First-principles data

Q: What does HSE06 give for a complex of a F interstitial and substitutional B on the Si site (Fᵢ–B_Si) in zinc-blende SiGe (an ordered alloy, charge -1, spin 1/2, about C3v symmetry, nucleus: Si with 4 Ge at 2.40 to 2.41 Å, 3.83 Å from the atom with the most spin, mean of 3 alike) (remark: this charge is never the stable one; probably depends on the cell's size; rough, as it's sensitive to the k-mesh; the isotropic part lacks core polarization)?
A: The isotropic ²⁹Si hyperfine coupling a is -9.47 MHz and the axial ²⁹Si hyperfine coupling b (A∥ = a + 2b) is 0.16 MHz.

Q: What does r2SCAN on HSE06 geometries give for a complex of substitutional Zn on the Al site and substitutional N on the O site (Zn_Al–N_O) in sapphire (Al₂O₃) (charge 0, spin 1, about C1 symmetry, nucleus: O with 4 Al at 1.85 to 2.03 Å, 2.7 Å from the atom with the most spin) (remark: in a test radical the isotropic part was over 25% off the all-electron value)?
A: The isotropic ¹⁷O hyperfine coupling a is -6.82 MHz and the axial ¹⁷O hyperfine coupling b (A∥ = a + 2b) is -4.13 MHz.

Q: What does r2SCAN give for a threefold-coordinated Si atom with one dangling bond and three C neighbours, near the interface between SiO₂ and 4H-SiC(1-100) (0.2 Å into the 4H-SiC from interface 1, total charge 0, reaction: Si• + HF → Si-F + H) (remark: one path at one site in one model; the released atom ends up bonded, not free; a higher saddle may be missing; the products have a lower arrangement; not checked against measurements)?
A: The reverse barrier is 0.85 eV.

Q: What does r2SCAN+rVV10//rev-vdW-DF2 give for SiH₂Cl₂ on MnP-type RhSi(011) (axes b < a < c), Si termination, precovered with 8.8 Cl per nm² (lateral cell area: 1.58 nm²) (remark: the same calculation in rev-vdW-DF2 missed its lab check on clean surfaces; an adsorbed state may be short-lived)?
A: The change in adsorption energy from the clean surface (positive if weaker) is 0.17 eV.

Q: What does r2SCAN give for an O atom (bonded to 3 In and 1 Zn; 2.74 Å from the defect) at an O vacancy with one H 2.5 Å away (charge -1; as H on metal; the missing O was bonded to 3 In and 1 Zn; the metals nearest to the vacant site are In at 1.6 Å, In at 1.8 Å, Zn at 2.7 Å, In at 2.7 Å and In at 3.3 Å) in amorphous multicomponent oxide with In, Ga and Zn cations in a mole ratio of 5:1:3 (remark: not checked against measurements; a learned potential made the glass; metals trap two of the electrons, and in HSE06 such forms are almost never as stable as charge +1; without the cell's charged background, about 0.2 eV higher per unit of positive charge; with the core hole its sign may differ)?
A: The initial-state O 1s binding-energy shift (relative to its element's mean in the defect-free film) is -0.23 eV and the initial-state O 1s binding-energy shift (relative to the same atom without the defect) is -0.31 eV.

Q: What does r2SCAN ΔSCF on HSE06 geometries give for an N atom (bonded to 3 Si at 1.70 to 1.76 Å; 2.9 Å from the defect's centre; 6.2 Å into the amorphous Si3N4 from the other interface) at an N vacancy (charge 0; spin moment 1 μB; 6.2 Å into the amorphous Si3N4 from the interface) in a stack of SiO₂-covered Si₃N₄ (remark: atoms' shifts narrowly missed their lab check; one small model of the interface; the mean of any spin-split line)?
A: The core-level N 1s binding-energy shift (relative to the mean line inside the amorphous Si3N4 without the defect) is -0.09 eV.

Q: What does RPBE on rescaled PBEsol geometries give for a freestanding 1.21 nm thick membrane with (100) surface orientation, made of cubic Ni (Fm-3m, no. 225) (number of atomic layers N = 7) (remark: not checked against measurements)?
A: The excess energy over the bulk crystal (0 K) is 0.221 eV/atom and the excess energy per nominal surface area (0 K) is 1.96 J/m².

Task: estimate the r2SCAN result for H diffusion along the Σ11 (113)[1-10] symmetric tilt grain boundary in fcc Au (remark: this method missed its lab check).
Answer: energy of the substitutional H above the most stable state of H there 0.33 eV and energy of the interstitial H above the most stable state of H there 0.00 eV

Task: estimate the r2SCAN ΔSCF on r2SCAN+rVV10 geometries result for a Hf atom (bonded to 4 Cl, and to O of the surface) of intact adsorbed HfCl4 on α-quartz SiO₂(10-10) with 7.6 vicinal ≡Si-OH per nm² (adsorbed at an areal density of 0.76/nm²) (remark: not checked against measurements; less sure for a transition metal in a compound).
Answer: core-level Hf 4f7/2 binding-energy shift (relative to Hf bonded to 4 Cl in gaseous HfCl4) -0.97 eV, initial-state part of the Hf 4f7/2 shift (relative to Hf bonded to 4 Cl in gaseous HfCl4) -0.24 eV and final-state (screening) part of the Hf 4f7/2 shift (relative to Hf bonded to 4 Cl in gaseous HfCl4) -0.73 eV

Task: estimate the r2SCAN result for vacancy-mediated migration of W in cubic PtAl₂ (Fm-3m, no. 225) (substitutional on the Al site, paired with an Al vacancy, chemical potentials limited by the elemental phases or spontaneous vacancy formation, competing compounds neglected) (remark: this method missed its lab check; diffusion in real samples may be far faster).
Answer: activation energy of diffusion with equilibrium vacancies (Pt-rich) 2.69 eV and activation energy of diffusion with equilibrium vacancies (Al-rich) 4.14 eV

Q: What does r2SCAN+rVV10 give for the removal of one surface atom as IrF3(g) on Ir(111), with a quarter layer of O in fcc hollows (2×2), after adsorbing 23.6 F per nm² (1.02 nm² cell) (remark: not checked against measurements; a rebuilt layer, which a real surface needn't reach; an upper bound)?
A: The removal energy (at the easiest site found, with any ligands taken from the surface) is 4.11 eV.

Q: What does harmonic transition-state theory on RPBE//rev-vdW-DF2 give for the reaction (Cp)* + O* → cyclo[CCHCHCHCH]* + OH* on Cu(111)?
A: The log10 of the forward rate constant in s⁻¹ (200 °C, per site at unit coverages) is 1.9, the log10 of the forward rate constant in s⁻¹ (300 °C, per site at unit coverages) is 3.8, the log10 of the forward rate constant in s⁻¹ (400 °C, per site at unit coverages) is 5.1 and the log10 of the backward rate constant in s⁻¹ (300 °C, per site at unit coverages) is 9.0.

Q: What does r2SCAN+rVV10 give for the band of the C-O stretch of O bonded to C and Ru (the higher in wavenumber of 2 such; one mode per cell) at the reacting site after the step W(CO)6 → W(CO)5* + CO* on bare ruthenium (0001) substrate (A_cell = 1.0 nm²) (remark: not checked against measurements; the product may have lower forms)?
A: The infrared intensity (per cell, field normal to the surface) is 1.6 km/mol.

Q: What does ωB97M-V/SMD//B3LYP-D4 give for the SiF₃-Si(SiH₃)₂GeH₃ SiGe cluster model with its Si-Si bond oxidized by HO₂⁻ in aqueous solution (stepwise oxidation mechanism, 3 additional explicit waters, etchant concentration 1 mol/L) (remark: this method missed its lab check)?
A: The Gibbs energy of the reactant complex relative to the separated reactants (25 °C) is 14.3 kJ/mol, the Gibbs energy of the intermediate relative to the separated reactants (adduct, 25 °C) is -57.9 kJ/mol, the Gibbs energy of the second transition state relative to the separated reactants (Si-O forms, Si-Si breaks, O-O breaks and H transfer, 25 °C) is -20.5 kJ/mol and the Gibbs energy of the product complex relative to the separated reactants (25 °C) is -576.9 kJ/mol.

Task: estimate the LAK on r2SCAN geometries result for an O atom (bonded to 3 Ga; 2.55 Å from the defect) at interstitial H (charge -1; as H on metal; nearest metals Ga at 1.5 Å, Ga at 2.4 Å, Ga at 2.8 Å, Ga at 3.1 Å and Ga at 3.3 Å) in amorphous multicomponent oxide with In, Ga and Zn cations in a mole ratio of 2:3:1 (remark: such values missed their lab check; a learned potential made the glass; usually not the lowest form at this charge; includes a lasting rearrangement of the glass).
Answer: quadrupole coupling C_Q of ¹⁷O 4.18 MHz

Task: estimate the HSE06 result for substitutional Pt on the Hf site (Pt_Hf) in HfZrO₄ (Pc, no. 7) (polar orthorhombic phase, Hf and Zr in alternate (001) planes, charge +1, spin 1/2, about C1 symmetry, nucleus: O with 1 Pt at 1.92 Å, 1 Zr at 2.38 Å and 1 Hf at 2.43 Å, with the most spin).
Answer: principal ¹⁷O hyperfine value (smallest in size) 44.5 MHz, principal ¹⁷O hyperfine value (middle in size) 48.2 MHz, principal ¹⁷O hyperfine value (largest in size) -237 MHz and core-polarization part of the isotropic ¹⁷O hyperfine coupling 82.5 MHz

Task: estimate the HSE06 ΔSCF on r2SCAN+rVV10 geometries result for a Cl atom (in CH3Cl2Si; bonded to Si, and to Hf of the surface) of reacted SiMeCl3 (split into CH3Cl2Si (on Hf and O) and Cl (on Hf)) on (-111)-oriented monoclinic HfO₂ after surface hydroxylation (2.3 × 10¹⁴ terminal and 2.3 × 10¹⁴ bridging OH groups/cm²) (adsorbed at an areal density of 0.76/nm²) (remark: not checked against measurements; other products may be lower).
Answer: core-level Cl 2p3/2 binding-energy shift (relative to Cl bonded to Si in gaseous SiMeCl3) -1.14 eV

Q: What does ωB97M-V//ωB97X-D3(BJ) give for the gas-phase dissociation IrCp(CO)(NCMe)⁺ (rearranged) → IrCp(CO)⁺ + MeCN (NCMe: acetonitrile) (remark: not checked against measurements)?
A: The dissociation energy at 0 K is 2.50 eV.

Q: What does r2SCAN give for Cd on Ga's site next to S on P's site in zinc-blende GaP (F-43m) (charge 0) (remark: such values missed their lab check, which had only other elements; one k-point can split like atoms by about 0.3 eV)?
A: The initial-state Ga 2p binding-energy shift from the perfect crystal (mean over 3 atoms 3.0 Å from the defect's centre) is 0.46 eV, the initial-state P 2p binding-energy shift from the perfect crystal (mean over 3 atoms 3.1 Å from the defect's centre) is -0.42 eV, the initial-state P 2p binding-energy shift from the perfect crystal (mean over 2 atoms 4.0 Å from the defect's centre) is 0.10 eV, the initial-state P 2p binding-energy shift from the perfect crystal (mean over 3 atoms 4.8 Å from the defect's centre) is 0.10 eV and the initial-state Ga 2p binding-energy shift from the perfect crystal (mean over 3 atoms 4.9 Å from the defect's centre) is -0.13 eV.

Q: What does r2SCAN ΔSCF on r2SCAN+rVV10 geometries give for an O atom (in O2; bonded to O) of reacted O3 (split into H2NO (with NH2 from the slab, with no bond to the surface) and O2 (on Ga)) on GaN(10-10) surface with every topmost Ga capped by one NH₂ and every topmost N by one H (adsorbed at an areal density of 1.01/nm²) (remark: its lab check passed, but had no case like this; other products may be lower; less sure, as electrons probably drifted into a level that the hole pulls down)?
A: The core-level O 1s binding energy (from the vacuum level of the adsorbate-free surface, calibrated to one measured line) is 536.34 eV.

Q: What does HSE06 give for a complex of substitutional N on the O site and substitutional N on the O site (N_O–N_O) in zircon-type ZrSiO₄ (charge -1, spin 1/2, about C1 symmetry, nucleus: O with 1 Si at 1.62 Å and 2 Zr at 2.21 to 2.24 Å, 2.87 Å from the atom with the most spin) (remark: this charge is never the stable one)?
A: The isotropic ¹⁷O hyperfine coupling a is -8.08 MHz, the axial ¹⁷O hyperfine coupling b (A∥ = a + 2b) is -2.71 MHz, the net spin on the atom (in its Voronoi cell) is 0.015 electrons, the net s spin on the atom (in its PAW sphere) is 0.001 electrons and the net p spin on the atom (in its PAW sphere) is 0.012 electrons.

Q: What does optB88-vdW on rev-vdW-DF2 geometries give for an ordered monolayer of the carboxylic acid C19H38O2 (R-COOH → RCOO* + H*, R = octadecyl, H* on a surface anion) on bare β-Ga2O3(010) (remark: this kind of calculation missed its lab check)?
A: The packing density with the lowest energy per molecule (out of 1.46, 2.91 and 4.37) is 1.46 molecules/nm².

Task: estimate the LAK on r2SCAN geometries result for an O atom (bonded to 3 Ga; 2.68 Å from the defect) at interstitial H (charge -1; as H on metal; nearest metals Zn at 1.7 Å, Ga at 1.7 Å, Zn at 2.8 Å, Ga at 3.1 Å and Ga at 3.1 Å) in amorphous Ga-Zn-O with Ga:Zn = 5:1 (remark: such values missed their lab check; a learned potential made the glass; usually not the lowest form at this charge).
Answer: quadrupole coupling C_Q of ¹⁷O 4.49 MHz

Q: What does r2SCAN give for wurtzite AlN with Mg on 16.7% of the cation sites and Zr on 16.7% of the cation sites ((0001) film at +2% biaxial strain, one quasi-random Al32Mg8Zr8N48 cell) (remark: the same calculation in HSE06 missed its lab check)?
A: The theoretical band gap (counting any defect levels) is 2.2 eV.